## rhombohedral ordered In0.75Al0.25N (R-3m, #166), (11-20) surface plane, 4.8 Å thick film
r²SCAN+rVV10 results
electron work function: 4.61 eV

## rhombohedral Hf4C3 (R-3m, #166), (11-20) surface plane, 4.9 Å thick film
PBEsol results
electron work function: 3.46 eV

## tetragonal AgErTe2 (P-42_1m, #113), (001) surface plane, 9.4 Å thick film
PBEsol results
electron work function: 5.09 eV

## InAuZr, (10-10) surface slab, ~12 Å thick, indexed on the ordered crystal's axes, outermost Au replaced by Cu
HSE06 results
electron work function: 3.76 eV

## molybdenum dioxide, (110) surface slab, ~10 Å thick
optB88-vdW results
electron work function: 5.46 eV

## orthorhombic NiNbSi (Pnma, #62), (001) surface plane, 10.5 Å thick film
r²SCAN results
electron work function: 4.13 eV

## rhombohedral CoTiSi4 (R-3m, #166), (11-20) surface plane, 5.4 Å thick film
LDA results
electron work function: 4.65 eV

## tetragonal Zn2ZrSc (P4/mmm, #123), (110) surface plane, 9.2 Å thick film
HSEsol+SOC results
electron work function: 3.95 eV